| crystal | system | theory | remark | result |
|---|---|---|---|---|
| α-cristobalite SiO$_2$(101) slab terminated by 4.9 single Si–OH groups per nm² of surface | etch step (*O)3Zr(OH) + HF(g) + H2O(g) → (*O)3ZrF + H2O(g) + H2O(g) (HF replacing OH, with H2O as the proton's relay; Zr in place of the reacting Si atom), computational cell spanning 1.63 nm² in the surface plane | HSE06-D3(BJ)//r²SCAN+rVV10 | r2SCAN+rVV10 missed its lab check on barriers; a barrierless path may exist; a higher saddle may lie on the way; the saddle covers only a later part of the step; the saddle may be that of another motion | reaction barrier relative to the initial structure of the pathway 0.50 eV; E$_{TS}$ (relative to separated reactants) -1.54 eV; effective barrier (largest energy rise from an earlier to a later state along the pathway, including desorption) 1.53 eV |
| otherwise H-covered GaN(0001)-2×2 with N adatoms | reaction Cl* + H* → HCl(g) (recombinative desorption) at an adatom and the nearest rest atom (N-H and Ga-Cl), 1.05 nm² cell | HSE06-D3(BJ)//r²SCAN+rVV10 | r2SCAN+rVV10 missed its lab check on barriers; no saddle was found | E$_{act}$ 4.67 eV |
| Si(100)-2×1:H, with a single H on every dimer atom | reaction BCl3 → BCl2* + Cl*, cell footprint 1.18 nm² | ωB97M-V//r²SCAN+rVV10 | r2SCAN+rVV10 missed its lab check on barriers | activation energy E$_a$ referenced to the adsorbed state 2.01 eV; apparent activation energy relative to the separated reactants 1.68 eV |
| a-HfO$_2$ (6.7 OH/nm²) | reaction C4H10O3P* + H2O → BuPO3H2 + OH* at a full inhibitor layer of butylphosphonic acid (bound by BuPO3H2 + OH* → PC4H10O3* + H2O; 3.3 per nm²), cell footprint 1.19 nm² | ωB97M-V//r²SCAN+rVV10 | r2SCAN+rVV10 missed its lab check on layers' densities and losses; includes a rearrangement of the surface; one patch of a glass that a learned potential made; the saddle may be that of another motion | activation energy E$_a$ referenced to the adsorbed state 0.89 eV |